Computed values

compound; case; method; remark; distance from Y to its nearest atom [Å]
a-SiOₓ, x = 1.5, with a single Y interstitial; total cell charge +1, mean over cells of the lowest-energy site; DFT (r2SCAN); "this method missed its lab check; the glass is a bond-switching model"; 2.04